First-principles data

1. InGaN2 (I-42d): DFT (r2SCAN) electronic permittivity 6.98, ionic permittivity 5.08, refractive index 2.64, birefringence 0.014, reflectance below the gap 0.203, electronic polarisability 8.47 Å³ per formula unit
2. Al8SbAs7 (F-43m): DFT (r2SCAN) electronic permittivity 8.53, ionic permittivity 1.95, refractive index 2.92, birefringence 0.000, reflectance below the gap 0.240, electronic polarisability 64.7 Å³ per formula unit
3. La3Ge6N11 (P4bm): DFT (r2SCAN) electronic permittivity 5.58, ionic permittivity 12.3, refractive index 2.36, birefringence 0.051, reflectance below the gap 0.164, electronic polarisability 40.9 Å³ per formula unit
4. tetragonal cesium azide: hybrid DFT (HSE06) electronic permittivity 2.52, refractive index 1.59, birefringence 0.175, reflectance below the gap 0.052, electronic polarisability 7.02 Å³ per formula unit
5. LaY5N6 (C2/m): DFT (r2SCAN) electronic permittivity 10.1, ionic permittivity 262, refractive index 3.17, birefringence 0.030, reflectance below the gap 0.271, electronic polarisability 33.0 Å³ per formula unit
6. FeZrSbO6 (P312): r²SCAN+U and HSE06 electronic permittivity 4.51, ionic permittivity 17.5, refractive index 2.12, birefringence 0.083, reflectance below the gap 0.129, electronic polarisability 13.4 Å³ per formula unit
7. CsErS2 (P63/mmc): r²SCAN and r²SCAN+rVV10 electronic permittivity 4.68, ionic permittivity 6.51, refractive index 2.16, birefringence 0.112, reflectance below the gap 0.135, electronic polarisability 14.7 Å³ per formula unit
8. delta-magnesium borohydride: hybrid DFT (HSE06) electronic permittivity 2.59, refractive index 1.61, birefringence 0.014, reflectance below the gap 0.054, electronic polarisability 7.77 Å³ per formula unit
9. Hg2CdO2(SeO4) (P-1): hybrid DFT (HSE06) electronic permittivity 3.62, refractive index 1.90, birefringence 0.244, reflectance below the gap 0.097, electronic polarisability 17.3 Å³ per formula unit
10. Ba2VO3(PO4) (Cm): DFT (r2SCAN) (remark: has imaginary modes) electronic permittivity 2.99, refractive index 1.73, birefringence 0.033, reflectance below the gap 0.071, electronic polarisability 18.3 Å³ per formula unit, highest polar longitudinal frequency 1122 cm-1
11. Mg14ZnNiO16 (Pmmm): hybrid DFT (HSE06) electronic permittivity 3.18, refractive index 1.78, birefringence 0.017, reflectance below the gap 0.079, electronic polarisability 30.0 Å³ per formula unit
12. Ba4Ti3O10 (Fmm2): DFT (r2SCAN) electronic permittivity 4.99, ionic permittivity 31.7, refractive index 2.23, birefringence 0.058, reflectance below the gap 0.146, electronic polarisability 32.4 Å³ per formula unit